Simulation summary

Experimentally, Rb3Ta2AsS11 (Cc) has an optical gap of 2.21 eV (powder, electronic absorption spectroscopy). Calculations on Rb3Ta2AsS11 (space group Cc) with r²SCAN, corrected for spin-orbit coupling yield a calculated direct gap Eg^dir of 2.20 eV.